Simulation summary

According to r2SCAN with HSE06 band edges, ZnS(110) with a NbIr₃ overlayer (remark: this method failed its lab check) has an electron Schottky barrier of 1.43 eV and a hole Schottky barrier of 1.93 eV.
At the DFT-r2SCAN level, the Cu(Pt) alloy at 500 K shows a free energy of grain boundary segregation of -0.177 eV, a segregation energy at the most favorable site of -0.396 eV and a volume misfit of the solute atom of 4.856 Å^3.
At the dielectric-dependent PBE0 level, the InP–a-Nd₂O₃ interface (remark: a learned potential made the glass; this method failed its lab check; 4f levels left out) shows a calculated band-gap energy of the gate insulator of 4.952 eV.
According to r2SCAN+rVV10 with HSE06 band edges, the rhombohedral LiNbO₃(112̄0)/Ruddlesden-Popper Ba₂ZrS₄(101) interface has a valence-band edge of LiNbO₃ above that of Ba₂ZrS₄ of -2.60 eV and a conduction-band edge of LiNbO₃ above that of Ba₂ZrS₄ of 1.07 eV.
According to DFT-r2SCAN, platinum contact on GaN, Pt(001)/GaN(0001), with beryllium on the gallium site at the interface (at a coverage of 1.42 × 10¹⁴ atoms cm⁻²) (remark: the reference site may not be converged; a lone dopant may differ; an idealized interface; this method failed its lab check on Si and Ge) has a segregation energy from bulk GaN of -0.59 eV.
According to DFT-r2SCAN, GaN(101̄0) with a Pd₂Ge overlayer has an interface energy E_int of 1.86 J/m².
According to r2SCAN+rVV10, tetragonal Ba₃In₂O₆(001) grown on cubic MgSe(100) has a work of separation of 0.87 J/m², a shortest nearest-neighbor distance across the interface of 1.95 Å and an interfacial dipole energy of -2.12 eV.
At the DFT-r2SCAN level, O-terminated diamond(001) with a TaB₂ overlayer shows an interface energy E_int of -3.59 J/m².